First-principles data

At the r2SCAN+rVV10 level, gold(001) bonded to Si-terminated pentatungsten trisilicide (110) shows a separation work of 2.55 J/m^2, a W_adh (upper limit 2 × metal surface energy) of 2.55 J/m^2 and a separation between the metal and substrate slabs of 1.68 Å. According to r2SCAN+rVV10 with HSE06 band edges, I-42d ZnGeAs2(110) on P-4m2 AlGaAs2(100) [zincblende (110)] (remark: not checked against measurements) has a band offset VBM(ZnGeAs2) − VBM(AlGaAs2) of 0.38 eV and a band offset CBM(ZnGeAs2) − CBM(AlGaAs2) of -0.35 eV. According to r2SCAN+rVV10, P63/mmc BN(0001) on monolayer WSe2 (remark: an idealized interface; this method failed its lab check) has a frozen-ion inverse interfacial capacitance of 8.7 m²/F and an interface contribution to EOT (frozen ions) of 3.0 Å. At the r2SCAN+rVV10 level, orthorhombic barium hydride (001) on a trigonal palladium thiophosphate (0001) substrate shows an ideal work of separation (W_sep) of 0.19 J/m^2, a minimum interfacial distance of 2.36 Å and an interface dipole potential of -0.89 eV. According to r2SCAN+rVV10 with dielectric-dependent hybrid r2SCAN band edges, a tetragonal InGaP2(100) [zincblende (110)]/tetragonal AlGaAs2(112) [zincblende (110)] stack, lattice match 4 (remark: not checked against measurements) has a band offset VBM(InGaP2) − VBM(AlGaAs2) of -0.08 eV and a band offset CBM(InGaP2) − CBM(AlGaAs2) of -0.03 eV. According to HSE06 with spin–orbit coupling, the junction between aluminum phosphide and GaSb0.0625P0.9375, strained to AlP (110) has a band offset CBM(GaP0.9375Sb0.0625) − CBM(AlP) of 0.545 eV, a band offset VBM(AlP) − VBM(GaP0.9375Sb0.0625) of -0.852 eV, a calculated band gap Eg of AlP of 2.250 eV and a calculated band gap Eg of GaSb0.0625P0.9375 of 1.943 eV. According to r2SCAN+rVV10, copper(001) bonded to magnesium titanate (0001) has a separation between the metal and substrate slabs of 2.10 Å. According to DFT (r2SCAN), Pt2Si on Ge(001) has an interface energy of 0.57 J/m^2. According to r2SCAN with HSE06 band edges, the crystalline AuIr–hafnium oxide interface, with 4.5 O/nm² at the interface (remark: a learned potential made the glass; doubtful) has a p-type Schottky barrier of 1.896 eV. At the r2SCAN+rVV10 level, NiGa2S4 (2L) shows a normal stiffness Kn of 47.2 GPa/nm, a ks of 12.8 GPa/nm and a spacing between the closest atomic planes of the two layers of 3.196 Å. At the r2SCAN+rVV10 with HSE06 band edges level, an orthorhombic lead zirconate (011)/orthorhombic ScAlN2(100) [wurtzite (11-20)] stack shows a band offset VBM(PbZrO3) − VBM(ScAlN2) of -0.86 eV and a band offset CBM(PbZrO3) − CBM(ScAlN2) of -1.54 eV. At the HSE06 with r2SCAN's spin-orbit shift level, monolayer zirconium disulfide stacked on monolayer ZrSeS shows a calculated band gap Eg of ZrSeS of 1.376 eV and a calculated band gap Eg of ZrS2 of 1.981 eV. According to r2SCAN+rVV10, cubic calcium(110) on a tetragonal pentatungsten trisilicide (110) substrate has an ideal work of separation (W_sep) of 2.31 J/m^2, a minimum interfacial distance of 2.89 Å and a work function of Ca minus that of W5Si3 of -1.80 eV. According to r2SCAN+rVV10, hexagonal LaGa2(10-11) on an orthorhombic silicon triboride (010) substrate has a minimum interfacial distance of 2.20 Å and an interface dipole potential of -1.54 eV. At the DFT (r2SCAN) level, rhodium germanide on top of aluminum nitride (000-1) shows an interface energy of 2.05 J/m^2. At the r2SCAN with hybrid band edges level, amorphous Sr0.6La0.4O0.87N0.22 on GaN (remark: a learned potential made the glass; this method failed a lab check: barrier for electrons) shows an electron tunneling barrier of 0.138 eV.